Calculated properties

tetragonal La3 Mn1 O3 Sb2 (P4/nmm); r²SCAN; largest local moment: 4.00 μB; magnetisation μ_0M: 0.00 T; abs(P(E_F)): 0.0 %; magnetic energy difference ΔE = E_other − E_FM (lowest-energy other order): -353 meV per magnetic atom
rhombohedral Li1 O6 V3 (R3); r²SCAN; largest local moment: 1.23 μB; magnetisation μ_0M: 0.49 T; abs(P(E_F)): 100 %; magnetic energy difference ΔE = E_other − E_FM (lowest-energy other order): 39 meV per magnetic atom